Calculated properties

Compound  Symmetry  Case  Theory  Remark  Result
bare Rh(111)  -  surface Rh atom (bonded to 9 Rh, and to Ta of the adsorbate; 0.1 Å above the adsorbate-free surface's top heavy atom) beside the adsorbed product of the step TaCl5 → TaCl4* + Cl*, coverage 1.01 per nm²  PBEsol ΔSCF on r2SCAN+rVV10 geometries  its lab check passed, but had no case like this; the product may have lower forms  Rh 3d5/2 binding energy (referenced to the Fermi level, calibrated to one measured line) 307.28 eV; Rh 3d5/2 binding energy shift relative to the substrate peak 0.06 eV
an O vacancy with added F near the interface of Si4O5N2 on Si(001)  -  0.6 Å into the Si from interface 2  HSE06  one site in one model; this method missed its lab check  thermodynamic transition level ε(+1/0) relative to the Si valence band maximum 0.51 eV; thermodynamic transition level ε(0/-1) relative to the Si valence band maximum 0.92 eV
gaseous AsFBr2  -  name: dibromofluoroarsine  binary-encounter-Bethe (BEB) theory on G0W0 levels//ωB97X-D3(BJ)  not checked against measurements  σ_ion (total, electron impact, 12 eV) 0.486 Å²; σ_ion (total, electron impact, 15 eV) 2.36 Å²; σ_ion (total, electron impact, 20 eV) 5.38 Å²; σ_ion (total, electron impact, 30 eV) 9.34 Å²; σ_ion (total, electron impact, 50 eV) 12.3 Å²; σ_ion (total, electron impact, 70 eV) 12.7 Å²
corundum (Al2O3)  -  Ga at the Al position paired with Y at the Al position, charge +1, spin 1/2, about C1 symmetry, nucleus: Al with 6 O at 1.83 to 1.95 Å, 1.93 Å from the atom with the most spin  PBEsol on HSE06 geometries  the isotropic part lacks core polarization  isotropic ²⁷Al HFCC -12.0 MHz; axial part b of the aluminum-27 hyperfine interaction (A∥ = A_iso + 2b) 0.88 MHz
a free-standing (011) film of 8 cation layers cut from polar orthorhombic (Pca21) Hf0.5Zr0.5O2  -  polar axis c, Hf and Zr in alternate planes, bare  PBEsol on r2SCAN+rVV10 geometries  not checked against measurements  energy of the parent bulk crystal relative to the bulk monoclinic (P21/c) phase 55.2 meV per cation
Ru(0001), with a quarter layer of O in hcp hollows (2×2)  -  recoil ejection of Ru from the surface, kick along the outward normal to the Ru atom, which has 10 Ru-Ru and 1 Ru-O bonds to the surface and lies 1.14 Å below the highest atom, 1.01 nm² cell at 0 K, one trajectory after a recoil of 9.66 eV  r2SCAN molecular dynamics  -  F_restoring on Ru at t = 127.47 fs 1.06 eV/Å; F_restoring on Ru at t = 163.47 fs 0.48 eV/Å
ordered Mg0.5Zn0.5O  Pmc21  Nb at the Zn position, an ordered alloy  HSE06  -  minimum Nb–O interatomic distance in charge state +3 1.85 angstrom; displacement of Nb from the lattice site in charge state +3 0.08 angstrom; minimum Nb–O interatomic distance in charge state +2 1.91 angstrom; displacement of Nb from the lattice site in charge state +2 0.24 angstrom; minimum Nb–O interatomic distance in charge state +1 2.02 angstrom; displacement of Nb from the lattice site in charge state +1 0.31 angstrom
ZnInGaO4  R3m  Rh at the In position, ordered model, neutral, averaged over directions  r2SCAN + T-matrix and Boltzmann transport  this method missed its lab check; the real, disordered material conducts heat much less well  k_L (300 K, defect conc. 1e17 cm⁻³) 24.0 W/m·K; phonon thermal conductivity at room temperature and a defect density of 1 × 10¹⁸ cm⁻³ 24.0 W/m·K; lattice thermal conductivity at room temperature for a defect concentration of 1 × 10¹⁹ cm⁻³ 23.9 W/m·K; κ_latt(300 K) at a defect concentration of 1×10²⁰ cm⁻³ 22.9 W/m·K; lattice thermal conductivity at room temperature for a defect concentration of 1 × 10²¹ cm⁻³ 18.3 W/m·K